DFT results

At the r2SCAN+rVV10 level, a free-standing (111) film of 6 cation layers cut from polar orthorhombic (Pca21) Hf0.5Zr0.5O2 (polar axis c, Hf and Zr in alternate planes, with 1 × (OH⁻ added on the positive face and H⁺ added on the negative face), doped with 2 Gd for Hf and 1 O vacancy per 45 Å² cell, dopants in the outermost cation layer at the polarization's positive face) (remark: not checked against measurements; includes a lasting rearrangement of the host) shows an average effective coordination number (ECN) of gadolinium atoms of 6.1, a ⟨d_bond⟩ of Gd of 2.320 Å, a mean QTAIM charge of Gd of 2.13 e, a shortest Gd–Gd distance of 3.53 Å, a shortest Gd–V_O distance of 3.46 Å and a mean Δ(bond vector) far from dopants of 0.00 Å.

At the r2SCAN level, the point defect Os_{Cu} in CuAl2 (No. 140) (remark: not checked against measurements) shows a heat of solution of osmium (references: bulk Os and bulk Cu) of -0.49 eV.

At the DD-PBE0 on HSE06 geometries level, the V_{O}–Al_{Si} center in HfSiO4 (No. 141) (charge 0, spin 1/2, about Cs symmetry, nucleus: Al with 3 O at 1.72 Å, part of the defect and with the most spin) (remark: the isotropic part lacks core polarization) shows a ²⁷Al isotropic hyperfine coupling constant of 320 MHz and a ²⁷Al anisotropic hyperfine constant b (A∥ = a + 2b) of 26.7 MHz.

At the HSE06 on r2SCAN geometries level, Au on Ge's site at the Lomer edge dislocation in Ge (Fd-3m) (Burgers vector 1/2⟨110⟩, line along ⟨110⟩, glide plane (001), core structure: 5/7 ring, one defect per 16.1 Å of line) (remark: the same calculation in r2SCAN missed its lab check in Si; may be much too strong, as the cell's other dislocations add to the shear; an electronic state is unsure; the crystal between the cell's cores is strongly sheared) shows an Eb to the dislocation (Eb > 0 attractive), EF − E_VBM = 0.05 eV of 0.83 eV and an Eb to the dislocation (Eb > 0 attractive), EF − E_VBM = 0.14 eV of 0.99 eV.

According to harmonic transition-state theory on rev-vdW-DF2, the splitting of surface-bound SiH3N(CH3)2 into surface-bound SiH2N(CH3)2 and one hydrogen adatom on the molybdenum/silicon-terminated (110) face of tetragonal MoSi2 (remark: this method missed its lab check on barriers) has a lg(k_fwd/s⁻¹) at 200 °C of 9.8, a lg(k_fwd/s⁻¹) at 300 °C of 10.2, a lg(k_fwd/s⁻¹) at 400 °C of 10.4, a log10 of the reverse reaction rate per site in s⁻¹ at unit coverages and 300 °C of 9.2 and a base-10 logarithm of the reactive sticking coefficient at 300 °C of 0.0.

At the rev-vdW-DF2 on r2SCAN+rVV10 geometries level, one NO molecule in amorphous SiOCN with 11 at.% H (Si40O40N18C10H14 model) (at one cell's bottleneck, in a ring of 8 Si, 2 C, 1 N and 5 O atoms, centred 1.96 Å from the nearest atom of the undisturbed glass, closest contact N to H 2.33 Å) (remark: not checked against measurements; the glass is a bond-switching model; the search can miss sites where the gas takes an electron or reacts) shows a percolation barrier for permeation through the glass, measured from the free gas of 0.88 eV and a percolation barrier for diffusion through the glass, measured from the deepest site of 1.25 eV.

According to r2SCAN+rVV10, a polar Pca2_1 Hf0.5Zr0.5O2(001) slab between the Ti faces of two TiN(111) electrodes shorted together (8 cation planes thick, ordered alloy, rock-salt TiN strained to fit the film, abrupt single-domain model, polarization counted from cubic fluorite, with Zr in place of all the outermost cations at its top interface, polarized toward the top interface) (remark: not checked against measurements) has an out-of-plane polarization at the film center normalized to the bulk value of 90 %.

At the rev-vdW-DF2 level, RuCl4* + Al* → RuCl3* + AlCl* on RuAl(100) (Al termination, precovered with 14.9 Al per nm²) (1.07 nm² cell) (remark: this method missed its lab check on clean surfaces' barriers; an adsorbed state may be short-lived; the layer is metastable; the barrier may be too low, as DFT didn't follow the whole path; only an estimate, as no saddle converged; further bonds break past the saddle) shows an activation energy relative to the separately adsorbed reactants of 0.72 eV.